First-principles data

* ZnHf4N3 (P63/mmc): r2SCAN absorption of a small sphere in water (400 to 700 nm) 21 μm²/μm³, absorption of a small sphere in water (700 to 1350 nm) 3.9 μm²/μm³
* rhombohedral Y$_{8}$Bi$_{3}$SbTe$_{4}$ (R$\bar{3}$m): r²SCAN+rVV10 absorption of a small sphere in water (400 to 700 nm) 11 μm²/μm³, absorption of a small sphere in water (700 to 1350 nm) 16 μm²/μm³
* tetragonal MgAl (P4/mmm): r2SCAN absorption of a small sphere in water (400 to 700 nm) 4.6 μm²/μm³, absorption of a small sphere in water (700 to 1350 nm) 2.8 μm²/μm³
* orthorhombic CaAg$_{3}$Ge$_{2}$ (Immm): r2SCAN absorption of a small sphere in water (400 to 700 nm) 17 μm²/μm³, absorption of a small sphere in water (700 to 1350 nm) 9.3 μm²/μm³
* W5Mo (C2/m): r2SCAN absorption of a small sphere in water (400 to 700 nm) 10 μm²/μm³, absorption of a small sphere in water (700 to 1350 nm) 5.5 μm²/μm³
* AgGa5Al6 (C2/m): r2SCAN absorption of a small sphere in water (400 to 700 nm) 2.8 μm²/μm³, absorption of a small sphere in water (700 to 1350 nm) 0.76 μm²/μm³
* Zr3Rh2AuAl3 (P-62m): r2SCAN absorption of a small sphere in water (400 to 700 nm) 13 μm²/μm³, absorption of a small sphere in water (700 to 1350 nm) 3.4 μm²/μm³
* cubic Y$_{3}$MgN (Pm$\bar{3}$m): r2SCAN absorption of a small sphere in water (400 to 700 nm) 16 μm²/μm³, absorption of a small sphere in water (700 to 1350 nm) 7.2 μm²/μm³
* monoclinic Ca$_{3}$Au$_{4}$Al$_{7}$ (C2/m): r2SCAN absorption of a small sphere in water (400 to 700 nm) 17 μm²/μm³, absorption of a small sphere in water (700 to 1350 nm) 3.9 μm²/μm³
* tetragonal PdPt$_{2}$Zn$_{4}$ (I4/mmm): r2SCAN absorption of a small sphere in water (400 to 700 nm) 24 μm²/μm³, absorption of a small sphere in water (700 to 1350 nm) 4.1 μm²/μm³
* Ti6IrPd (I4/mmm): r2SCAN absorption of a small sphere in water (400 to 700 nm) 14 μm²/μm³, absorption of a small sphere in water (700 to 1350 nm) 4.2 μm²/μm³
* orthorhombic YCu$_{2}$In$_{5}$ (Immm): r2SCAN absorption of a small sphere in water (400 to 700 nm) 9.7 μm²/μm³, absorption of a small sphere in water (700 to 1350 nm) 3.0 μm²/μm³